Relaxed structures from a DFT study of O on C's site near the interface of SiO2 on the polar faces of 4H-SiC

They can include metastable forms and reference structures, such as a clean host or a free molecule. Learned potentials proposed many of the starting structures, and made any amorphous part.

A periodic cell (C90H8O64Si120, charge +1, net moment 1 μB), relaxed in r2SCAN:
282
Lattice="11.0972 0 0 -0.4268 11.089 0 -0.8096 0.6209 25.9901" pbc="T T T"
C 4.049 4.648 0.5
C 4.919 1.649 0.637
C 3.155 7.64 0.628
C 7.947 1.052 0.727
C 1.873 2.396 0.748
C 0.958 5.313 0.717
C 6.136 6.882 0.716
C 8.261 9.038 0.698
C 2.302 10.575 0.746
C 10.837 0.123 0.753
C 10 3.062 0.777
C 7.019 3.903 0.773
C 9.169 6.078 0.807
C 0.165 8.301 0.794
C 5.288 9.828 0.787
Si 3.612 2.913 1.219
Si 2.741 5.863 1.158
Si 6.584 2.187 1.336
Si 5.724 5.141 1.289
Si 7.841 7.333 1.347
Si 4.854 8.103 1.341
Si 1.876 8.834 1.318
Si 7.022 10.332 1.259
Si 4.017 11.062 1.337
Si 1.442 0.676 1.362
Si 0.591 3.591 1.369
Si 8.726 4.327 1.379
Si -0.239 6.595 1.423
Si 9.966 9.512 1.364
Si 9.62 1.376 1.482
C 2.743 5.855 3.12
C 1.453 0.683 3.249
C 6.582 2.158 3.228
C 3.608 2.915 3.153
C 5.718 5.124 3.193
C 7.862 7.328 3.232
C 1.879 8.823 3.224
C 9.982 9.531 3.25
C 7.021 10.318 3.187
C 4.015 11.061 3.233
C 9.589 1.396 3.321
C 0.609 3.62 3.252
C 8.727 4.364 3.256
C -0.228 6.583 3.281
C 4.843 8.105 3.269
Si 6.163 0.436 3.841
Si 3.16 1.209 3.841
Si 5.3 3.394 3.837
Si 2.328 4.139 3.813
Si 4.438 6.342 3.829
Si 1.49 7.079 3.832
Si 6.588 8.581 3.842
Si 3.553 9.359 3.785
Si 0.194 1.911 3.91
Si 8.289 2.639 3.881
Si 10.438 4.853 3.882
Si 7.432 5.599 3.851
Si 9.573 7.812 3.883
Si 0.587 10.049 3.865
Si 8.712 10.762 3.891
O 3.308 9.595 5.582
C 6.136 0.381 5.737
C 3.158 1.208 5.75
C 5.312 3.363 5.74
C 2.336 4.144 5.728
C 7.449 5.589 5.743
C 4.466 6.296 5.729
C 1.53 7.108 5.73
C 6.633 8.556 5.737
C 0.186 1.911 5.787
C 8.286 2.625 5.763
C 10.448 4.861 5.763
C 9.601 7.809 5.766
C 0.588 10.054 5.765
C 8.705 10.761 5.773
Si 1.457 0.692 6.406
Si 9.57 1.398 6.388
Si 6.577 2.126 6.377
Si 3.605 2.92 6.389
Si 0.637 3.638 6.382
Si 8.731 4.358 6.374
Si 5.749 5.084 6.371
Si 2.772 5.849 6.39
Si -0.205 6.587 6.371
Si 7.891 7.31 6.374
Si 1.825 8.825 6.38
Si 9.985 9.539 6.401
Si 7.01 10.268 6.404
Si 4.006 11.113 6.38
Si 5.06 7.893 6.479
C 8.739 4.352 8.249
C -0.197 6.582 8.243
C 7.879 7.323 8.246
C 1.937 8.809 8.241
C 4.027 10.994 8.247
C 1.478 0.674 8.289
C 9.578 1.39 8.258
C 6.584 2.114 8.256
C 3.615 2.885 8.283
C 0.649 3.63 8.258
C 5.739 5.097 8.252
C 2.769 5.842 8.28
C 4.918 8.036 8.323
C 10.015 9.536 8.281
C 7.017 10.272 8.287
Si 7.003 3.846 8.848
Si 9.178 6.107 8.838
Si 7.88 0.911 8.925
Si 4.886 1.649 8.934
Si 1.912 2.405 8.932
Si 10.045 3.104 8.859
Si 4.045 4.604 8.93
Si 1.063 5.344 8.92
Si 6.195 6.804 8.924
Si 3.203 7.559 8.925
Si 0.204 8.301 8.896
Si 8.304 9.038 8.916
Si 5.318 9.773 8.929
Si 2.328 10.529 8.918
Si -0.664 11.268 8.916
C 10.059 3.09 10.718
C 6.995 3.838 10.696
C 9.176 6.113 10.683
C 7.886 0.915 10.83
C 1.914 2.407 10.833
C 4.048 4.605 10.832
C 1.062 5.339 10.825
C 6.186 6.814 10.811
C 3.2 7.565 10.823
C 0.208 8.295 10.784
C 8.304 9.038 10.806
C 5.316 9.78 10.826
C 2.334 10.521 10.798
C -0.662 11.271 10.803
C 4.885 1.64 10.86
Si 8.742 4.348 11.118
Si 1.478 0.673 11.419
Si 5.783 5.081 11.413
Si -0.245 6.558 11.409
Si 7.897 7.291 11.413
Si 1.907 8.796 11.43
Si 10.023 9.54 11.407
Si 9.594 1.422 11.466
Si 6.613 2.155 11.462
Si 3.608 2.896 11.509
Si 0.611 3.619 11.47
Si 2.773 5.839 11.469
Si 4.913 8.052 11.477
Si 7.028 10.274 11.454
Si 4.029 10.991 11.489
C 8.746 4.335 12.841
C 1.485 0.673 13.272
C 5.824 5.072 13.288
C -0.275 6.532 13.309
C 7.912 7.266 13.305
C 1.886 8.794 13.3
C 10.026 9.554 13.274
C 7.028 10.274 13.339
C 9.592 1.448 13.439
C 6.625 2.17 13.392
C 0.573 3.622 13.418
C 2.792 5.855 13.37
C 4.928 8.049 13.416
C 4.026 10.975 13.405
C 3.591 2.914 13.468
Si 7.645 5.432 13.821
Si 8.363 2.874 13.899
Si 10.204 4.789 13.868
Si 4.563 6.293 13.941
Si 1.43 7.07 13.911
Si 9.607 7.812 13.869
Si 0.626 10.042 13.899
Si 8.737 10.773 13.944
Si 6.175 0.422 13.979
Si 3.171 1.142 13.973
Si 0.234 1.87 14.005
Si 5.354 3.405 13.981
Si 6.672 8.522 13.983
Si 3.564 9.21 14.046
Si 2.254 4.191 14.057
C 8.728 4.401 15.166
H 1.268 7.149 15.357
O 9.55 7.95 15.498
O 0.679 10.212 15.543
O 6.053 0.43 15.592
O 2.966 1.023 15.603
O 5.514 3.616 15.611
O 4.798 6.157 15.568
O 6.998 8.564 15.613
O 8.743 10.52 15.574
O 0.439 1.658 15.663
O 1.998 4.476 15.67
O 3.33 8.936 15.66
Si 1.54 0.544 16.236
Si 8.496 9.011 16.152
H 8.709 4.441 16.252
Si 5.189 4.906 16.54
H 10.405 1.756 17.117
Si 2.4 5.127 17.113
O 2.445 6.743 17.104
Si 3.081 8.24 17.125
Si 6.22 0.746 17.157
O 7.448 1.784 17.313
O 3.88 4.56 17.422
O 6.279 5.277 17.666
O 8.762 8.967 17.718
O 4.884 1.453 17.758
O 4.544 8.175 17.794
O 1.231 11.507 17.836
O 6.082 10.403 17.872
O 10.01 1.522 17.968
O 2.089 9.104 18.07
O 1.498 4.573 18.336
Si 8.6 2.155 18.387
O 8.725 3.777 18.514
Si 5.581 9.063 18.644
O 8.955 6.484 18.699
Si 8.395 7.988 18.949
Si 1.479 10.324 18.947
O 6.783 8.063 19.052
Si 4.559 2.213 19.158
O 2.997 2.6 19.296
Si 5.889 5.037 19.265
O 5.495 3.48 19.424
Si 8.707 5.079 19.482
O 0.06 10.021 19.649
Si 1.882 3.699 19.663
H 4.836 5.932 19.736
O 8.141 1.46 19.779
O 4.854 9.549 19.989
O 7.236 5.231 20.143
O 0.53 2.99 20.209
O 2.504 10.663 20.177
O 4.971 1.158 20.305
O 9.049 8.586 20.287
O 9.809 4.872 20.64
Si 4.057 10.759 20.676
Si 10.087 9.703 20.816
O 2.428 4.659 20.884
Si 8.659 1.174 21.276
Si -0.519 3.604 21.296
O 9.244 10.995 21.309
O 9.513 2.482 21.731
O 1.048 6.714 21.756
O -0.23 9.049 22.082
O 7.346 0.934 22.219
Si 1.641 5.259 22.173
O 4.513 10.661 22.232
O 0.4 4.23 22.502
Si 0.187 7.655 22.752
Si 5.613 11.527 23.063
O 9.956 6.815 23.199
O 2.522 5.527 23.511
O 5.208 1.576 23.827
O 8.814 4.479 24.098
O 1.128 7.929 24.055
O 4.111 3.717 24.224
O 9.754 2.049 24.314
O 5.074 6.007 24.327
O 3.925 8.198 24.274
O 6.667 8.254 24.291
O 2.379 10.133 24.333
O 8.697 10.386 24.331
O 6.144 10.666 24.317
O -0.014 11.251 24.324
O 2.606 1.605 24.361
Si 9.581 5.893 24.461
Si 3.67 5.192 24.6
Si 4.065 2.218 24.735
Si 5.306 7.531 24.826
Si 2.428 8.576 24.759
Si 7.303 9.683 24.832
Si 1.485 11.337 24.887
Si 9.618 11.64 24.874
Si 8.783 3.138 25.035
O 7.431 2.154 25.321
O -0.104 5.67 25.281
O 8.549 6.786 25.352
H 0.982 3.029 25.642
H 6.24 4.511 25.668
H -0.663 8.874 25.689
H 4.447 10.444 25.683

A periodic cell (C90H8O64Si120), relaxed in r2SCAN:
282
Lattice="11.0972 0 0 -0.4268 11.089 0 -0.8096 0.6209 25.9901" pbc="T T T"
C 4.055 4.661 0.489
C 4.931 1.675 0.601
C 3.16 7.648 0.616
C 7.952 1.06 0.73
C 1.878 2.403 0.748
C 0.961 5.321 0.722
C 6.142 6.893 0.71
C 8.27 9.048 0.703
C 2.31 10.586 0.729
C 10.844 0.13 0.756
C 10.003 3.071 0.78
C 7.028 3.919 0.767
C 9.172 6.09 0.816
C 0.169 8.308 0.789
C 5.297 9.836 0.77
Si 3.619 2.928 1.21
Si 2.745 5.873 1.159
Si 6.591 2.203 1.326
Si 5.729 5.153 1.29
Si 4.857 8.113 1.338
Si 1.881 8.841 1.312
Si 7.027 10.338 1.269
Si 4.034 11.091 1.298
Si 1.452 0.68 1.368
Si 0.596 3.597 1.377
Si 8.73 4.339 1.388
Si -0.235 6.605 1.432
Si 7.841 7.346 1.361
Si 9.977 9.52 1.378
Si 9.625 1.382 1.488
C 3.615 2.934 3.14
C 2.743 5.861 3.113
C 6.592 2.179 3.216
C 5.72 5.138 3.189
C 7.854 7.343 3.246
C 1.895 8.827 3.205
C 7.026 10.322 3.19
C 4.041 11.113 3.16
C 1.465 0.682 3.252
C 9.594 1.397 3.323
C 0.61 3.621 3.255
C 8.73 4.375 3.26
C -0.229 6.592 3.285
C 4.835 8.116 3.252
C 9.998 9.536 3.261
Si 3.569 9.421 3.727
Si 6.175 0.457 3.824
Si 3.175 1.227 3.828
Si 5.305 3.408 3.836
Si 2.33 4.146 3.813
Si 4.432 6.351 3.839
Si 1.496 7.086 3.838
Si 0.202 1.904 3.916
Si 8.296 2.648 3.882
Si 10.441 4.859 3.89
Si 7.43 5.61 3.858
Si 9.569 7.82 3.895
Si 6.558 8.588 3.868
Si 0.62 10.038 3.896
Si 8.72 10.758 3.9
O 3.348 9.854 5.371
C 6.16 0.411 5.722
C 3.162 1.256 5.74
C 5.318 3.363 5.738
C 2.322 4.13 5.727
C 7.441 5.592 5.748
C 4.457 6.245 5.729
C 1.505 7.064 5.726
C 0.19 1.886 5.79
C 8.294 2.627 5.764
C 10.441 4.851 5.768
C 9.566 7.808 5.775
C 6.495 8.552 5.767
C 0.681 9.993 5.794
C 8.717 10.736 5.78
Si 4.017 11.157 6.323
Si 1.481 0.659 6.398
Si 9.571 1.381 6.385
Si 6.588 2.132 6.37
Si 3.603 2.934 6.385
Si 0.631 3.62 6.38
Si 8.728 4.36 6.374
Si 5.742 5.081 6.368
Si 2.757 5.827 6.379
Si -0.216 6.587 6.368
Si 7.826 7.329 6.376
Si 2.082 8.718 6.42
Si 10.039 9.521 6.403
Si 6.991 10.251 6.397
Si 4.75 7.936 6.504
C -0.202 6.574 8.246
C 4.025 10.976 8.216
C 1.484 0.662 8.29
C 9.578 1.379 8.259
C 6.585 2.106 8.253
C 3.616 2.879 8.284
C 0.646 3.618 8.259
C 8.736 4.345 8.253
C 5.738 5.089 8.256
C 2.765 5.832 8.285
C 7.869 7.317 8.251
C 1.928 8.784 8.305
C 10.018 9.525 8.288
C 7.012 10.264 8.288
C 4.921 8.004 8.37
Si 6.998 3.837 8.846
Si 9.173 6.103 8.833
Si 7.877 0.898 8.918
Si 4.883 1.631 8.917
Si 1.912 2.391 8.926
Si 10.042 3.094 8.855
Si 4.043 4.598 8.929
Si 1.06 5.336 8.916
Si 6.191 6.796 8.935
Si 0.209 8.293 8.903
Si 8.302 9.03 8.91
Si 5.313 9.748 8.921
Si 2.329 10.507 8.914
Si -0.659 11.254 8.911
Si 3.202 7.547 8.957
C 10.057 3.079 10.718
C 6.992 3.826 10.698
C 9.172 6.103 10.685
C 7.884 0.904 10.83
C 1.912 2.395 10.834
C 4.047 4.593 10.838
C 1.058 5.328 10.829
C 6.187 6.798 10.826
C 0.2 8.28 10.8
C 8.3 9.028 10.808
C 5.311 9.768 10.83
C 2.336 10.509 10.804
C -0.662 11.259 10.805
C 4.883 1.625 10.855
C 3.196 7.544 10.855
Si 8.739 4.338 11.115
Si 1.479 0.66 11.416
Si 5.782 5.068 11.416
Si -0.249 6.546 11.411
Si 7.895 7.28 11.414
Si 1.902 8.783 11.434
Si 10.019 9.527 11.408
Si 7.024 10.262 11.45
Si 9.593 1.41 11.46
Si 6.61 2.142 11.454
Si 3.607 2.882 11.502
Si 0.609 3.607 11.465
Si 2.77 5.824 11.477
Si 4.912 8.038 11.48
Si 4.027 10.979 11.486
C 8.744 4.324 12.841
C 1.482 0.661 13.275
C 5.822 5.058 13.295
C -0.278 6.519 13.317
C 7.912 7.255 13.312
C 1.883 8.783 13.31
C 10.022 9.544 13.28
C 7.025 10.263 13.341
C 9.59 1.437 13.439
C 6.622 2.157 13.391
C 0.571 3.61 13.421
C 2.789 5.84 13.383
C 4.927 8.038 13.426
C 4.025 10.964 13.409
C 3.59 2.901 13.469
Si 7.643 5.421 13.821
Si 8.36 2.862 13.894
Si 10.201 4.776 13.868
Si 4.561 6.28 13.944
Si 1.427 7.057 13.915
Si 9.605 7.802 13.872
Si 0.623 10.031 13.902
Si 8.734 10.764 13.942
Si 6.173 0.411 13.977
Si 3.169 1.13 13.972
Si 0.231 1.858 14.003
Si 5.352 3.391 13.98
Si 6.67 8.511 13.985
Si 3.562 9.2 14.047
Si 2.253 4.176 14.059
C 8.726 4.386 15.166
H 1.265 7.134 15.362
O 9.55 7.943 15.504
O 0.676 10.201 15.55
O 6.054 0.422 15.594
O 2.966 1.014 15.605
O 5.509 3.599 15.615
O 4.796 6.144 15.576
O 6.997 8.557 15.62
O 8.74 10.516 15.577
O 0.436 1.648 15.666
O 2.001 4.457 15.678
O 3.33 8.929 15.666
Si 1.54 0.535 16.235
Si 8.496 9.006 16.15
H 8.706 4.425 16.252
Si 5.189 4.891 16.54
H 10.403 1.741 17.099
Si 2.403 5.115 17.114
O 2.449 6.732 17.111
Si 3.082 8.23 17.125
Si 6.22 0.744 17.155
O 7.448 1.78 17.315
O 3.883 4.55 17.432
O 6.281 5.261 17.668
O 8.762 8.966 17.719
O 4.886 1.456 17.758
O 4.545 8.168 17.799
O 1.236 11.498 17.836
O 6.076 10.403 17.881
O 10.015 1.525 17.96
O 2.091 9.091 18.077
O 1.5 4.566 18.34
Si 8.605 2.154 18.382
O 8.729 3.776 18.512
Si 5.58 9.059 18.646
O 8.957 6.484 18.701
Si 8.396 7.988 18.948
Si 1.482 10.316 18.947
O 6.784 8.06 19.052
Si 4.56 2.209 19.161
O 2.998 2.596 19.306
Si 5.89 5.03 19.266
O 5.495 3.475 19.437
Si 8.71 5.077 19.482
O 0.063 10.015 19.648
Si 1.885 3.698 19.669
H 4.841 5.929 19.736
O 8.152 1.463 19.775
O 4.854 9.539 19.994
O 7.238 5.227 20.142
O 0.533 2.988 20.215
O 2.507 10.656 20.178
O 4.974 1.149 20.301
O 9.049 8.587 20.287
O 9.812 4.87 20.639
Si 4.06 10.752 20.681
Si 10.089 9.701 20.816
O 2.428 4.663 20.885
Si 8.664 1.175 21.274
Si -0.515 3.605 21.301
O 9.25 10.997 21.301
O 9.516 2.484 21.732
O 1.035 6.715 21.748
O -0.232 9.05 22.081
O 7.349 0.933 22.207
Si 1.642 5.268 22.175
O 4.521 10.659 22.233
O 0.405 4.233 22.504
Si 0.185 7.656 22.756
Si 5.619 11.535 23.063
O 9.952 6.821 23.202
O 2.522 5.552 23.505
O 5.214 1.6 23.797
O 1.135 7.932 24.047
O 8.817 4.486 24.098
O 4.099 3.736 24.181
O 2.616 1.609 24.338
O 9.757 2.059 24.317
O 5.078 6.021 24.314
O 3.93 8.21 24.265
O 6.668 8.275 24.284
O 2.373 10.138 24.315
O 8.7 10.399 24.33
O 6.153 10.685 24.318
O -0.013 11.268 24.312
Si 9.575 5.903 24.471
Si 3.674 5.207 24.594
Si 4.069 2.242 24.711
Si 5.311 7.544 24.826
Si 2.433 8.585 24.756
Si 7.309 9.697 24.84
Si 1.488 11.347 24.877
Si 9.624 11.65 24.881
Si 8.786 3.147 25.042
O 7.435 2.161 25.319
O -0.108 5.686 25.283
O 8.534 6.789 25.355
H 0.98 3.032 25.642
H 6.254 4.535 25.662
H -0.673 8.879 25.685
H 4.473 10.438 25.667

A periodic cell (C90H8O64Si120), relaxed in r2SCAN:
282
Lattice="11.0972 0 0 -0.4268 11.089 0 -0.8096 0.6209 25.9901" pbc="T T T"
C 4.068 4.684 0.487
C 4.952 1.704 0.577
C 3.179 7.672 0.64
C 7.97 1.078 0.724
C 1.892 2.418 0.746
C 0.981 5.339 0.732
C 6.158 6.915 0.716
C 8.293 9.062 0.702
C 2.33 10.605 0.737
C 10.859 0.144 0.755
C 10.021 3.087 0.781
C 7.047 3.945 0.759
C 9.196 6.111 0.82
C 0.214 8.332 0.83
C 5.317 9.855 0.766
Si 3.636 2.947 1.198
Si 2.762 5.897 1.172
Si 6.609 2.227 1.309
Si 5.744 5.176 1.288
Si 7.046 10.353 1.261
Si 4.057 11.118 1.284
Si 1.468 0.694 1.365
Si 0.613 3.612 1.378
Si 8.749 4.359 1.384
Si -0.211 6.626 1.443
Si 7.86 7.362 1.359
Si 4.873 8.143 1.362
Si 1.93 8.872 1.376
Si 10.001 9.534 1.382
Si 9.641 1.397 1.486
C 4.501 0.092 3.117
C 3.626 2.959 3.129
C 2.756 5.885 3.135
C 1.476 0.692 3.247
C 6.618 2.209 3.199
C 5.731 5.157 3.189
C 7.877 7.353 3.246
C 7.047 10.336 3.183
C 9.609 1.409 3.322
C 0.625 3.633 3.258
C 8.747 4.391 3.257
C -0.207 6.606 3.296
C 4.862 8.148 3.265
C 1.959 8.867 3.284
C 10.019 9.546 3.269
Si 6.202 0.49 3.804
Si 3.192 1.245 3.798
Si 5.317 3.42 3.821
Si 2.344 4.159 3.812
Si 4.449 6.385 3.836
Si 0.218 1.912 3.912
Si 8.312 2.663 3.876
Si 10.454 4.868 3.89
Si 7.442 5.62 3.853
Si 1.512 7.114 3.868
Si 9.585 7.827 3.893
Si 6.579 8.599 3.852
Si 3.669 9.545 3.895
Si 0.647 10.045 3.894
Si 8.737 10.768 3.893
C 6.21 0.43 5.698
C 3.17 1.201 5.704
C 5.319 3.355 5.727
C 2.335 4.106 5.727
C 7.439 5.585 5.748
C 4.455 6.262 5.74
C 0.202 1.871 5.788
C 8.302 2.625 5.759
C 10.43 4.822 5.771
C 1.443 7.005 5.763
C 9.566 7.798 5.78
C 6.517 8.555 5.762
C 0.682 9.987 5.798
C 8.732 10.733 5.777
Si 4.036 11.002 6.145
O 3.459 8.704 6.204
Si 1.5 0.653 6.397
Si 9.578 1.379 6.382
Si 6.594 2.123 6.36
Si 3.613 2.882 6.37
Si 0.635 3.604 6.379
Si 8.723 4.342 6.375
Si 5.739 5.06 6.364
Si 2.747 5.799 6.393
Si -0.255 6.536 6.383
Si 7.841 7.314 6.378
Si 10.02 9.511 6.412
Si 7.004 10.268 6.39
Si 4.885 7.896 6.483
Si 1.823 8.647 6.504
C 6.577 2.088 8.245
C 4.016 10.937 8.164
C 1.478 0.642 8.286
C 9.573 1.363 8.257
C 3.61 2.849 8.27
C 0.638 3.598 8.26
C 8.722 4.324 8.254
C 5.728 5.069 8.252
C 2.752 5.802 8.292
C -0.231 6.546 8.263
C 7.855 7.3 8.254
C 4.902 7.989 8.333
C 1.859 8.737 8.349
C 10.002 9.506 8.295
C 7.006 10.252 8.281
Si 6.985 3.813 8.844
Si 9.151 6.077 8.845
Si 7.868 0.885 8.913
Si 4.87 1.583 8.882
Si 1.907 2.369 8.921
Si 10.033 3.076 8.855
Si 4.033 4.566 8.924
Si 1.042 5.312 8.923
Si 6.177 6.775 8.934
Si 0.161 8.259 8.949
Si 8.284 9.018 8.913
Si 5.296 9.744 8.898
Si 2.327 10.481 8.893
Si -0.667 11.238 8.911
Si 3.178 7.516 8.956
C 10.045 3.062 10.718
C 6.978 3.808 10.696
C 9.153 6.083 10.694
C 7.873 0.887 10.825
C 4.871 1.6 10.838
C 1.901 2.375 10.829
C 4.034 4.571 10.832
C 1.043 5.309 10.835
C 6.167 6.784 10.819
C 3.184 7.526 10.849
C 0.173 8.256 10.827
C 8.285 9.011 10.809
C 5.298 9.749 10.815
C 2.325 10.487 10.793
C -0.673 11.24 10.804
Si 8.724 4.317 11.118
Si 1.469 0.639 11.41
Si 6.594 2.121 11.445
Si 5.767 5.049 11.41
Si -0.269 6.522 11.427
Si 7.878 7.264 11.416
Si 1.887 8.765 11.433
Si 10 9.512 11.418
Si 7.008 10.246 11.445
Si 9.581 1.392 11.458
Si 3.598 2.857 11.493
Si 0.598 3.586 11.466
Si 2.758 5.802 11.474
Si 4.897 8.025 11.477
Si 4.015 10.959 11.476
C 8.732 4.304 12.842
C 1.472 0.642 13.27
C 5.809 5.042 13.288
C -0.293 6.497 13.328
C 7.896 7.238 13.312
C 1.871 8.765 13.308
C 10.007 9.528 13.287
C 7.011 10.247 13.337
C 9.578 1.419 13.438
C 6.608 2.139 13.384
C 0.56 3.591 13.422
C 2.778 5.822 13.378
C 4.914 8.023 13.42
C 4.014 10.946 13.402
C 3.579 2.882 13.463
Si 7.629 5.402 13.82
Si 8.345 2.841 13.892
Si 10.188 4.754 13.874
Si 4.55 6.264 13.939
Si 1.416 7.039 13.917
Si 9.59 7.784 13.878
Si 0.611 10.014 13.902
Si 8.719 10.749 13.943
Si 6.159 0.395 13.973
Si 3.159 1.111 13.965
Si 0.221 1.839 14.001
Si 5.34 3.374 13.974
Si 6.656 8.497 13.984
Si 3.551 9.185 14.044
Si 2.243 4.158 14.056
C 8.709 4.364 15.167
H 1.262 7.119 15.364
O 9.531 7.929 15.509
O 0.668 10.186 15.55
O 6.048 0.413 15.591
O 2.959 0.997 15.598
O 5.5 3.586 15.607
O 4.79 6.131 15.568
O 6.981 8.546 15.619
O 8.723 10.505 15.577
O 0.43 1.631 15.662
O 1.995 4.446 15.675
O 3.325 8.917 15.664
Si 1.534 0.52 16.233
Si 8.479 8.996 16.153
H 8.687 4.403 16.253
Si 5.185 4.879 16.533
H 10.398 1.737 17.09
Si 2.401 5.106 17.111
O 2.449 6.723 17.109
Si 3.083 8.222 17.126
Si 6.215 0.738 17.153
O 7.443 1.776 17.313
O 3.88 4.539 17.426
O 6.279 5.253 17.657
O 8.751 8.965 17.72
O 4.879 1.451 17.753
O 4.547 8.161 17.796
O 1.237 11.489 17.834
O 6.072 10.399 17.881
O 10.012 1.524 17.952
O 2.095 9.085 18.078
O 1.498 4.56 18.338
Si 8.604 2.155 18.377
O 8.73 3.778 18.504
Si 5.577 9.054 18.649
O 8.956 6.485 18.7
Si 1.486 10.31 18.948
Si 8.394 7.988 18.955
O 6.782 8.058 19.06
Si 4.56 2.205 19.158
O 3 2.597 19.31
Si 5.891 5.024 19.257
O 5.499 3.469 19.427
Si 8.711 5.076 19.477
O 0.065 10.009 19.644
Si 1.887 3.7 19.672
H 4.84 5.922 19.724
O 8.156 1.47 19.774
O 4.848 9.533 19.995
O 7.238 5.223 20.134
O 0.537 2.991 20.221
O 2.508 10.656 20.18
O 4.978 1.144 20.295
O 9.052 8.589 20.29
O 9.813 4.872 20.634
Si 4.062 10.75 20.683
Si -1.004 9.704 20.817
O 2.429 4.675 20.881
Si 8.671 1.182 21.272
Si -0.511 3.613 21.304
O 9.257 11.004 21.295
O 9.521 2.49 21.734
O 1.048 6.736 21.75
O -0.224 9.064 22.084
O 7.355 0.939 22.202
Si 1.648 5.285 22.173
O 4.53 10.663 22.234
O 0.41 4.251 22.501
Si 0.203 7.675 22.765
Si 5.627 11.545 23.061
O 9.972 6.835 23.207
O 2.529 5.574 23.502
O 5.224 1.619 23.784
O 8.838 4.505 24.103
O 1.147 7.953 24.058
O 4.101 3.759 24.158
O 2.627 1.623 24.337
O 9.781 2.076 24.319
O 5.091 6.041 24.315
O 3.937 8.223 24.279
O 6.679 8.291 24.286
O 2.391 10.154 24.324
O 8.714 10.416 24.326
O 6.168 10.702 24.318
O 0.003 11.277 24.316
Si 9.597 5.921 24.478
Si 3.684 5.229 24.589
Si 4.08 2.266 24.696
Si 5.323 7.563 24.834
Si 2.444 8.605 24.777
Si 7.325 9.712 24.839
Si 1.503 11.361 24.885
Si 9.64 11.664 24.881
Si 8.807 3.163 25.042
O 7.456 2.177 25.312
O -0.086 5.704 25.292
O 8.56 6.815 25.36
H 0.988 3.044 25.641
H 6.273 4.572 25.654
H -0.59 8.91 25.724
H 4.494 10.442 25.664
